| formula | space group | system | method | remark | result |
|---|---|---|---|---|---|
| monoclinic Co5Ir (001) | C2/m | terminated by Co over Co and Co | r²SCAN | - | workfunction 4.26 eV |
| zinc monosulfide (ZnS) | - | zinc-vacancy-assisted migration of zinc-site lithium, zinc-blende, charge state -3 | RPA+ on HSE06's orbitals | The guest and the vacancy have formal charges of one sign, so they may repel, and be kept together only by the definition; this method missed its lab check | barrier to long-range migration in 3D 1.15 eV |
| L21 Pd2HfIn (110) | - | terminated by Pd2HfIn over Pd2HfIn | r²SCAN | - | direction-averaged surface stress (tensile positive) 2.5 N/m |
| monoclinic hafnium zirconate (HfZrO4) | Pc | lanthanum-silicon pair (LaZr–SiHf), compositionally ordered alloy | HSE | the host may rearrange around La_Zr–Si_Hf(+2); another spin is within 0.1 eV | total magnetisation (charge state +2) 3 Bohr magnetons |
| fluorite calcium difluoride | - | yttrium-hydrogen pair (Y(Ca)–H(i)) | HSE | Y_Ca–H_i(+2) is lower with its parts further apart; shallow levels aren't counted | q_max (most positive stable charge) 2 e |
| ZnGeAsP | Cc | P vacancy | r²SCAN with HSE06 band edges | - | PL FWHM (300 K, hole capture, initial charge -1) 0.22 eV |
| La3Mg2Au3Tl | Amm2 | - | r²SCAN | - | volume 25.6 Å3/atom |
| monoclinic YAl7N8 | Cm | praseodymium incorporated on the yttrium sublattice (PrY), in the growth regime where the defect forms most readily | r²SCAN with HSE06 band edges | further charges may be stable | defect formation energy of the 0 charge state for E_F at the valence band edge 1.02 eV |
| monoclinic Cu2CdSiSeS3 | Cm | chromium incorporated on the copper sublattice (CrCu), in the growth regime where the defect forms most readily | r²SCAN with HSE06 band edges | further charges may be stable | defect formation energy of the +1 charge state for E_F at the valence band edge 0.41 eV; defect formation energy of the 0 charge state for E_F at the valence band edge 1.44 eV; defect formation energy of the -1 charge state for E_F at the valence band edge 4.04 eV |
| diamond (carbon) | - | sulfur-carbon pair (S(C)–C(i)) | HSE | - | binding energy E_b ((S(C)-C(i))^2+ from S(C)^2+ + C(i)^0, energy cost of separating the pair) 1.03 eV; binding energy E_b ((S(C)-C(i))^1+ from S(C)^1+ + C(i)^0, energy cost of separating the pair) 2.98 eV |
| Ge0.625Rh0.375Se | Pnma | disordered solid solution | r²SCAN+rVV10 | The cell didn't keep the structure that is given, since its atoms moved up to 0.9 Å from their sites, so its values are those of a distorted form | alloy mixing energy E_mix 4.0 meV/atom; mixing enthalpy interaction parameter 0.034 eV per shared site; spin magnetisation per atom 0.00 Bohr magnetons per atom; volumetric mass density 6.72 g/cm³; relative excess volume V^E/V_Vegard -5.4 % |
| orthorhombic Mg2AsN3 | Cmc2_1 | nitrogen vacancy (VN), 8b position, fractional coordinates 0.15, 0.19, 0.41 | DD-RSH-CAM | further charges may be stable | (0/1−) acceptor level above the valence band 4.85 eV; (0/1−) acceptor level below the conduction band 0.10 eV |